## ordered ZnSe0.5Te0.5 (#156), uniaxial strain ∥ [0001]: +3%, transverse dimensions constant
Stillinger-Weber (force field) results
remark: without LO-TO splitting
top optical phonon: 306 cm⁻¹

## WMn22B6 (#216)
DFT (PBE) results
energy of formation: -0.2 eV per atom